First-principles data

We ran PBEsol on Ge-substituted anatase TiO2 (6 Ge on Ti sites per 8 formula units) (one SQS realization, zero-stress geometry, s.g. C2/m, axes in the parent anatase setting with a ≤ b) (remark: the same calculation in r2SCAN+rVV10 missed its lab check) and found that its soft-mode wavenumber along a is 297 1/cm, its soft-mode frequency ω_s in the b direction is 296 1/cm, its soft-mode frequency ω_s in the c direction is 465 1/cm, its fraction of the a-axis ionic permittivity due to the soft mode is 0.61, its soft-mode fraction of the ionic dielectric constant along b is 0.59 and its Δε_soft/ε_ion along c is 0.86.
We ran r2SCAN on an O atom (neighbours Ga at 1.88 Å (which has 4 O), In at 2.19 Å (7 O), In at 2.19 Å (6 O); 3.26 Å from the defect) at an O vacancy holding one H (charge +1; as H on metal; the missing O was bonded to 2 Ga and 1 Zn; nearest metals Ga at 1.7 Å, Zn at 1.8 Å, Ga at 2.1 Å, Zn at 3.6 Å and In at 3.6 Å) in melt-quenched amorphous InGaZnO4 (quench rate 3 K/ps) (remark: not checked against measurements; a learned potential made the glass; includes a lasting rearrangement of the glass; without the cell's charged background, about 0.2 eV higher per unit of positive charge; with the core hole its sign may differ) and found that its initial-state ΔBE(O 1s) vs. the O mean in the defect-free film is -0.41 eV and its initial-state ΔBE(O 1s) vs. the same atom without the defect is -0.68 eV.
We ran transition-state theory on ωB97M-V//r2SCAN+rVV10 on the reaction O-H* + SiH3Cl → O-SiH2Cl* + H2 on methylated amorphous SiO2 with 2.8 × 10¹⁴ Si-CH3/cm² and 1.4 × 10¹⁴ OH/cm² (SiOCH model) (10 Pa gas pressure, 1.45 nm² cell) (remark: r2SCAN+rVV10 missed its lab check on sticking probabilities; one patch of a glass that a learned potential made; the slab may have a lower form; with estimated vibrations) and found that its base-10 logarithm of the unimolecular rate constant from the adsorbed state in s⁻¹ at 250 °C is -3.3.
When the In-vacancy pair (In_Hf–Va_O) in monoclinic HfO2 (charge +2, spin 1/2, on the O site with 3 Hf at a mean 2.08 Å, about C1 symmetry, nucleus: O with 2 Hf at 2.19 to 2.27 Å, 1 In at 2.20 Å and 1 O at 2.50 Å, with the most spin) is calculated with r2SCAN on HSE06 geometries, the C_Q(¹⁷O) is -10.7 MHz and the N↑ − N↓ in the atom's Voronoi cell is 0.668 electrons.
When Rh substituting for one Al atom in the top layer of Al/Ir-terminated IrAl(110) is calculated with rev-vdW-DF2 (remark: this method missed its lab check on pure metals), the substitutional formation energy E_form (Rh supplied by solid rhodium, Al removed to solid aluminum) is 2.69 eV and the solute segregation energy (zero at the corresponding site 4.4 Å deep, negative where this site is more stable) is -0.69 eV.
We ran RPBE on r2SCAN geometries on the recoil ejection of O from the surface of initially clean W(110) surface with O at a coverage of 7.1 × 10¹⁴ cm⁻² (primary knock-on atom O in the topmost position, 3 O–W bonds to the slab, directed along the normal toward vacuum, 0.85 nm² cell, 0 K) (remark: the same calculation in r2SCAN missed its lab check on differences between elements' cohesive energies) and found that its unrelaxed binding energy of O (cost of removal as a neutral atom, all atoms fixed) is 6.82 eV.
When an O atom (neighbours In at 2.03 Å (which has 5 O), In at 2.19 Å (6 O), In at 2.21 Å (6 O), In at 2.22 Å (5 O); 2.58 Å from the defect) at an O vacancy (charge +2; the missing O was bonded to 4 In; nearest metals In at 1.9 Å, In at 2.3 Å, In at 2.6 Å, In at 2.8 Å and In at 3.0 Å) in amorphous In2O3 (1 eV broadening, energy scale calibrated to ZnO's measured peak) is calculated with r2SCAN with half a core hole (remark: not checked against measurements; a learned potential made the glass), the oxygen K-edge photoabsorption cross section at peak 1 of 3 is 1.08 Mb, the maximum cross-section σ_max of O K-edge absorption peak 2 of 3 is 1.18 Mb and the O K-edge absorption cross section at the 3rd of 3 peaks is 0.73 Mb.
We ran transition-state theory on PBEsol on a single Mo adatom on Ru(0001) with 0.25 ML Pb substituted into the top layer (remark: not checked against measurements; the adatom is metastable, as it's lower once it enters or rearranges the surface; the added element's arrangement is assumed) and found that its single-path hopping rate in the most favorable direction at 25 °C is 1.8e-18 s⁻¹, its single-path hopping rate in the most favorable direction at 100 °C is 2.2e-12 s⁻¹, its single-path hopping rate in the most favorable direction at 250 °C is 2e-05 s⁻¹ and its single-path hopping rate in the most favorable direction at 400 °C is 0.14 s⁻¹.
We ran PBE0-D3(BJ)//ωB97X-D3(BJ) on gaseous Ta(NMe2)⁻ (quartet, anion of: (dimethylamido)tantalum) (remark: the doublet is spin-contaminated, so the true gap may differ much) and found that its E_elec(S = 1/2) − E_elec(S = 3/2) is 0.53 eV.
We ran detailed balance with unit sticking on r2SCAN+rVV10//rev-vdW-DF2 on HCl/NbSi2(10-12) (Si-terminated) (remark: the same calculation in rev-vdW-DF2 missed its lab check on binding energies) and found that its log10 k_des (s⁻¹) at 200 °C is 11.9, its log10 k_des (s⁻¹) at 300 °C is 12.1 and its log10 k_des (s⁻¹) at 400 °C is 12.3.
When the reaction CH3CHCH2* → CH3CHCH* + H* on Mo(111) is calculated with rev-vdW-DF2 (remark: this method missed its lab check), the forward activation barrier from the adsorbed reactant is 0.66 eV and the TS energy vs. gas-phase reactant is -0.86 eV.
When gaseous RhS2 (name: rhodium disulfide) is calculated with CCSD(T)//ωB97X-D3(BJ) (remark: not checked against measurements; a ground state's spin is unsure; a species has a lower, rearranged form), the adiabatic ionisation potential (AIP) for forming the rearranged cation is 7.33 eV and the EA (vertical) is 2.71 eV.
When a t-ZrO2 (101) slab in vacuum (P42/nmc, 4 cation layers) (indices in the a, b, c = 3.6, 3.6, 5.2 Å setting, adsorbate-free) is calculated with HSE06 on r2SCAN+rVV10 geometries (remark: not checked against measurements; the k-mesh can miss a band edge), the ionization energy averaged over both surfaces is 7.83 eV, the average electron affinity (EA) of the top and bottom surfaces is 2.49 eV and the calculated band gap (counting any surface states) is 5.34 eV.
When Fe2P-type Pt2Ge (r2SCAN-relaxed structure) is calculated with r2SCAN + spin-orbit coupling, the average Fermi velocity is 7.03 ×10⁵ m/s.
When an O atom (bonded to 3 In; 2.73 Å from the defect) at an O vacancy holding two H (charge 0; as two H on metals; the missing O was bonded to 4 In; nearest metals In at 2.2 Å, In at 2.2 Å, In at 2.2 Å, In at 2.3 Å and In at 3.7 Å) in amorphous In-Ga-Zn-O (In:Ga:Zn = 4:1:1) is calculated with LAK on r2SCAN geometries (remark: such values missed their lab check; a learned potential made the glass; includes a lasting rearrangement of the glass), the ¹⁷O QCC (C_Q) is 4.66 MHz.
When the gas-phase reaction SeH(OiPr) → Se + iPrOH is calculated with ωB97M(2)//PBE0-D3(BJ) (remark: not checked against measurements; the products need a change of spin), the ΔH^‡(298 K), single step is 162.3 kJ/mol.